PBEsol predicts that HfMoSi (space group #69) has a bulk modulus B of 191 GPa.

PBEsol predicts that Nb₄AuSiC₂ (space group #187) has a bulk modulus B of 216 GPa.